Calculated properties

crystal & symmetry & system & theory & remark & result \\
\hline
amorphous In-Ga-Zn-O (In:Ga:Zn = 5:1:6) & - & In atom (with a share of the trapped electrons; neighbours O at 2.11, 2.14, 2.22 and 2.28 Å; nearest metal In at 3.09 Å; 3.44 Å from the defect) at interstitial H (charge -1; as a hydroxyl; nearest metals In at 2.5 Å, In at 2.6 Å, Zn at 2.6 Å, Zn at 2.7 Å and In at 2.9 Å) & r²SCAN & such values missed their lab check, which had only other elements; a learned potential made the glass; it may ionize in a larger cell; metals trap two of the electrons, and in HSE06 such forms are almost never as stable as charge +1; includes a lasting rearrangement of the glass; the sign means little, as η is near 1 & ¹¹⁵In quadrupole coupling C_Q (eQV_zz/h) 165 MHz; electric field gradient asymmetry parameter 0.97 \\
Al:HfO2 in the non-polar Pbcn phase, with Al on 6.25% of cation sites and compensating V_O on 1.56% of O sites & - & clamped to the polar phase's (111) plane at +2% biaxial strain, in its own lowest orientation, one quasi-random Hf30Al2O63 cell & r2SCAN+rVV10 & - & effective coordination number of aluminum 5.4; mean bond length of aluminum atoms 1.908 Å; effective coordination number of hafnium 5.8; mean bond length of hafnium atoms 2.086 Å; effective coordination number of oxygen 2.9; mean bond length of oxygen atoms 2.073 Å \\
Si0.5Ge0.5(100)-(2×1) with its dimer atoms each bearing one F & - & etch step (*Si)2(*SiF)GeF + F(g) → (*Si)(*SiF)GeF2 + *Si• (F• breaking the Ge-Si back bond, from the Ge side), at a site where one Ge atom starts bonded to F at 1.74, Si at 2.40, Si at 2.41, Si at 2.46 Å, 1.22 nm² cell & HSE06-D3(BJ)//r2SCAN+rVV10 & not checked against measurements; its electronic state is in doubt; one random arrangement of the alloy & ΔE from the separated reactants to the product -2.67 eV \\
gaseous C2F⁺ & - & triplet, cation of: fluoroethynyl radical & ωB97M-V//ωB97X-D3(BJ) & the singlet is spin-contaminated, so the true gap is probably about twice this & E_el(S = 0) − E_el(S = 1) 0.47 eV \\
hexagonal TaSi2 & #180 & P-on-Si substitution (P_Si) & RPBE + defect scattering theory & not checked against measurements & Δρ_0,avg/c in the dilute limit 4.44 μΩ cm per at.% \\
interface between Si4O5N2 and Si(001) & - & Si dangling bond (backed by three Si, a centre of the Pb family) near the interface, 0.9 Å into the Si from interface 1, total charge 0, reaction: Si• + H2 → Si-H + H & r²SCAN & one path at one site in one model; the released atom ends up bonded, not free; the reactants have a lower arrangement; only H's modes are counted; the same calculation in HSE06 missed its lab check & ZPE correction to the forward barrier (H) -0.113 eV; change in forward barrier height due to zero-point energy, deuterated -0.080 eV; ΔZPE‡_rev (H) -0.108 eV; ΔE_ZPE,rev (D) -0.077 eV; zero-point vibrational energy (ZPVE) correction to the energy of reaction, with H -0.005 eV; ZPE correction to the reaction energy (D) -0.003 eV \\
gaseous GeH2(NH2)⁻ & - & singlet, anion of: amidodihydridogermanium & ωB97X-D3(BJ) & - & shortest distance from the central germanium atom to a ligand hydrogen atom 1.611 Å; longest centre–ligand distance r_max(Ge–H) 1.630 Å; Ge–N separation 1.961 Å; hydrogen–germanium–hydrogen angle 92 degrees; minimum H-Ge-N angle 96 degrees; maximum bond angle θ(H-Ge-N) 99 degrees \\
α-cristobalite SiO2(101) slab terminated with F at an areal density of 4.9 nm⁻² & - & etch step (*O)SiF3 + CF4(g) → *OCF3 + SiF4(g) (CF4 breaking the last Si-O back bond; once the site has reacted with 2 HF), 1.63 nm² cell & r2SCAN+rVV10 & so low a frequency is only rough & lower bound on the imaginary frequency of the transition state 120 cm^-1 \\
baddeleyite-type HfO2 & - & Hg-on-Hf substitution (Hg_Hf), net spin 1 μB at charge -3 and 0 μB at charge -4, in a metastable form at charge -3 & r²SCAN & one charge is never the lowest (negative U); it has rearranged away from the named sites; the host also self-traps holes; such energies were too low in their lab check & vertical emission energy for radiative capture of a hole by the defect in charge state -4 1.82 eV; Franck-Condon photoionization energy for hole release from charge -3 4.49 eV \\
Ru(0001) with its terrace covered by 1.0 Cl per nm² & - & etch step *RuO3 + *Cl → RuO3Cl(g) (the Ru is an adatom, and takes Cl from the terrace), 1.01 nm² cell & rev-vdW-DF2//r2SCAN+rVV10 & not checked against measurements; a higher saddle may lie on the way; a lower path may exist; the open-shell product is less sure & overall barrier including desorption (largest rise from any state to a later one) 6.17 eV \\
AlCp adsorbed on Al/Ni-terminated NiAl(110) & - & - & detailed balance with unit sticking on optB88-vdW//rev-vdW-DF2 & the same calculation in rev-vdW-DF2 missed its lab check on binding energies & log10 k_des(200 °C) in s⁻¹ -7.3; log10 k_des(300 °C) in s⁻¹ -3.2; log10 k_des(400 °C) in s⁻¹ -0.4 \\
isolated neutral Fe–Br atom pair & - & lowest electronic state found, spin-unrestricted & scalar-relativistic r2SCAN & - & number of excess majority-spin electrons at a distance of 0.25 Å 1; number of excess majority-spin electrons at a distance of 0.3 Å 1; number of excess majority-spin electrons at a distance of 0.35 Å 3; number of excess majority-spin electrons at a distance of 0.4 Å 3; number of excess majority-spin electrons at a distance of 0.45 Å 3; number of excess majority-spin electrons at a distance of 0.5 Å 3 \\
c-In2O3 & - & Ga-on-In substitution (Ga_In), on the In site with 6 O neighbours at a mean 2.18 Å, net spin 1 μB at charge +1 and 0 μB at charge 0 & HISS + one-dimensional multiphonon theory with HSE06 coupling & other routes probably dominate; such values missed their lab check badly, and real capture can be far faster & electron trapping cross-section at 300 K, direct multiphonon mechanism, trap charge +1 before capture 7.7e-19 cm² \\
adlayer of WCp on W(110) & - & 1.78 nm² cell & rev-vdW-DF2 & - & work function at an adsorbate density of 5.1 nm⁻² 3.61 eV; Δq_Bader per adsorbate (mean, negative for electron gain) at 5.1 nm⁻² -0.36 e \\
isolated neutral P–Ag atom pair & - & lowest electronic state found, relative to the separate atoms & scalar-relativistic r2SCAN & not checked against measurements & potential energy of interaction with the atoms 0.6 Å apart 747.3 eV; potential energy of interaction with the atoms 0.7 Å apart 457.6 eV; potential energy of interaction with the atoms 0.8 Å apart 283.2 eV; potential energy of interaction with the atoms 0.9 Å apart 170.9 eV; potential energy of interaction with the atoms 1 Å apart 104.1 eV; potential energy of interaction with the atoms 1.1 Å apart 64.48 eV \\
amorphous In-Ga oxide (In:Ga = 3:1) & - & O atom (bonded to 4 In; 3.93 Å from the defect) at interstitial H (charge +1; as a hydroxyl; nearest metals In at 2.5 Å, In at 2.6 Å, In at 2.8 Å, In at 2.9 Å and In at 2.9 Å) & HSE06 on r2SCAN geometries & such values missed their lab check; a learned potential made the glass & ¹⁷O quadrupole coupling constant (C_Q) 4.46 MHz \\
ligand-exchange equilibrium [TaO(OH)3(H2O)2] + C7H6O2 ⇌ [Ta(C7H5O2)(OH)4(H2O)] + H2O in water & - & ligand, in any protonation state: benzoate & ωB97M-V/SMD//B3LYP-D4 with 12 explicit outer waters & not checked against measurements, and ωB97M-V/SMD's mean absolute error on binding constants is 1.8 log units & logarithmic equilibrium constant log K at 25 °C 2.9; standard Gibbs free energy of reaction at 25 °C -16.8 kJ mol⁻¹ \\
free-standing TiO2 in the rutile structure (P42/mnm, (101) slab, thickness = 6 cation layers) & - & bare & HSE06 on r2SCAN+rVV10 geometries & this method missed its lab check; the k-mesh can miss a band edge & ionisation potential from the bulk valence band maximum averaged over the two faces 7.60 eV \\
scandium replacing aluminum paired with oxygen replacing nitrogen at the 180-degree domain wall on (21-30) in wurtzite AlN & - & an IDB* with a kink every 2½ cells, whose step moves those kinks, charge +1, defect at (0.333, 0.667, 0) and (-0.333, 0.333, 0) of the non-polar parent's cell, one defect per 123 Å² of wall & r2SCAN+rVV10 & not checked against measurements & DW migration barrier, defect-free, same wall area 1.518 eV \\
cubic PbY3C & #221 & r2SCAN structure & LAK + Boltzmann transport with a constant mean free path & not checked against measurements & [ρ(B) − ρ(0)]/ρ(0) (orbital, B ⊥ J, mean of three axes, Bλ = 100 T nm) 0.56 %; [ρ(B) − ρ(0)]/ρ(0) (orbital, B ⊥ J, mean of three axes, Bλ = 1000 T nm) 18 %; longitudinal orbital magnetoresistance Δρ/ρ at Bℓ = 100 T nm, averaged over three axes 0.10 %; longitudinal orbital magnetoresistance Δρ/ρ at Bℓ = 1000 T nm, averaged over three axes 2.1 % \\
Ru substituting for Al at the Σ5 (210)[001] symmetric tilt grain boundary in L12 Al3Sc & - & 0.89 solute atoms per nm² & r2SCAN + Landauer transport & this method missed its lab check on pure metals' clean boundaries; may not be converged & increase in resistance-area product over the clean boundary 0.65 fΩ m²; specific resistance 2.18 fΩ m²; mean electron reflection probability 55.7 %; specific Landauer conductance (per unit area) 0.2552 ×10¹⁵ S/m² \\
COOH adsorbed on Mo(321) & - & - & RPBE//rev-vdW-DF2 & the same calculation in rev-vdW-DF2 missed its lab check & ΔE_form with H2O, CH4 and H2 gases as the energy reference 1.22 eV \\
0.25 ML O(fcc)/Ir(111)-(2×2) & - & surface O atom (bonded to H, and to Si of the adsorbate; 2.0 Å above the adsorbate-free surface's top heavy atom) beside reacted SiH2I2 (split into HISi (on Ir and O), OH (with O from the slab, with no bond to the surface) and I (on Ir)), coverage 0.98 per nm² & r2SCAN on r2SCAN+rVV10 geometries & other products may be lower & atoms-in-molecules (AIM) charge on O in the ground state -1.45 e; Bader charge on core-ionised O, counting the hole's positive charge -0.94 e \\
gas-phase reaction Hf(CH3)2Cp2 + Si(OH)(OSiH3)3 → Hf(CH3)Cp2(OH) + Si(CH3)(OSiH3)3 & - & second reactant: a molecular model of a lone silanol; surface modeled: silica & r2SCAN-D4//ωB97X-D3(BJ) & not checked against measurements & molar reaction enthalpy Δ_rH at T = 298 K -54.8 kJ mol⁻¹ \\